Within r2SCAN+D3(BJ), monoclinic Nb2MgO6 (space group C2/m) (remark: doubtful: it includes the strain energy of another functional's geometry) is found to have a ΔE relative to Pbcn of 81.89 meV atom⁻¹.